Simulation summary

compound & space group & method & remark & result \\
\hline
Na$_{2}$S$_{2}$O$_{7}$ & P-1 & r²SCAN & - & second-order elastic constant C$_{24}$ -8.4 GPa; second-order elastic constant C$_{25}$ -0.6 GPa; second-order elastic constant C$_{26}$ -3.0 GPa; second-order elastic constant C$_{34}$ -6.4 GPa; second-order elastic constant C$_{35}$ 3.4 GPa; second-order elastic constant C$_{36}$ -5.9 GPa \\
Li$_{3}$Cr$_{2}$(CO$_{3}$)$_{2}$(PO$_{4}$)$_{2}$ & P1 & r2SCAN+U & - & average volume per atom 11.1 Å³/atom \\
La$_{2}$Rh$_{2}$Al & Cmce & r²SCAN & - & mean atoms-in-molecules (AIM) basin volume for La 22.9 Å3; mean atoms-in-molecules (AIM) basin volume for Rh 26.5 Å3; mean atoms-in-molecules (AIM) basin volume for Al 13.1 Å3 \\
Ba$_{2}$Sc$_{2}$Bi$_{2}$S & I4/mmm & r2SCAN+rVV10 & - & real part ε$_{1}$ of the complex permittivity for 633 nm light 8.0; imaginary relative permittivity (2nk) at 633 nm 9.6 \\
Y$_{2}$Ir$_{2}$Si & C2/c & r²SCAN & metallic, and in good metals electrons carry most of the heat & K/G 3.27; longitudinal acoustic velocity 4.31 km s⁻¹; shear sound velocity 2.01 km s⁻¹; v$_{m}$ 2.26 km s⁻¹; Θ$_{D}$ 249 K; amorphous limit of the lattice thermal conductivity 0.64 W m-1 K-1 \\
Ag3Zn3Ga2 & C2/m & r²SCAN & - & intraband plasma frequency 7.64 eV; square root of the mean-square Fermi velocity 11.8 ×10⁵ m/s; ρ$_{0λ}$ product 10.3 ×10⁻¹⁶ Ω m²; smallest principal plasma frequency 7.33 eV; Drude plasma energy (maximum over directions) 7.86 eV; ρ × λ (best axis) 9.65 ×10⁻¹⁶ Ω m² \\
Pd$_{2}$PtCu & Cmmm & r²SCAN & - & closest Pd–Pd contact distance 2.70 Å; nearest-neighbour Pt–Cu distance 2.70 Å \\
C$_{16}$H$_{13}$BrO$_{4}$ & P-1 & r2SCAN+rVV10 & - & energy above the convex hull 237 meV/atom; crystal binding energy relative to isolated atoms 5.11 eV atom⁻¹; theoretical density 1.75 g cm⁻³ \\
YNi$_{3}$Zn$_{2}$ & Cmmm & r²SCAN & - & average volume per atom 14.3 Å³/atom \\
SrMg$_{10}$Zn$_{2}$ & Fmmm & r²SCAN & - & second-order elastic constant C$_{44}$ 38.5 GPa; second-order elastic constant C$_{55}$ 26.2 GPa; second-order elastic constant C$_{66}$ 21.5 GPa \\
TiAu$_{4}$ & I4/m & r²SCAN & - & calculated bandgap 0.00 eV \\
KNpGeO5 & C2/c & r²SCAN & - & density-of-states mass of conduction electrons 11 m_0; electron effective density of states (Nc) at 300 K 9e+20 cm^-3; splitting between the lowest CB and the next like-spin CB 0.00 eV; m$_{h}$* 24 m_0; density of states effective mass of holes 15 m_0; N$_{v}$ at 300 K 1.4e+21 cm^-3 \\
GdCo2SiP & I4mm & r²SCAN & - & enthalpy of formation -0.89 eV atom⁻¹ \\
Cs$_{2}$MgTiTe$_{4}$ & Fddd & r2SCAN+rVV10 & - & energy above the convex hull 20 meV/atom; crystal binding energy relative to isolated atoms 3.41 eV atom⁻¹; theoretical density 4.27 g cm⁻³; ΔH$_{f}$ (incl. SOC) -1.114 eV atom⁻¹ \\
LaRh$_{3}$Si$_{2}$ & Imma & r²SCAN & - & 3p-projected electron count per Si site in the occupied bands 2.7; band center ε_3p − E$_{F}$ of occupied Si states -4.12 eV \\
Sr$_{2}$Pt$_{3}$AgSb$_{4}$ & P-4m2 & r²SCAN & - & mean atoms-in-molecules (AIM) basin volume for Sr 19.6 Å3; mean atoms-in-molecules (AIM) basin volume for Pt 26.6 Å3; mean atoms-in-molecules (AIM) basin volume for Ag 21.0 Å3; mean atoms-in-molecules (AIM) basin volume for Sb 24.8 Å3 \\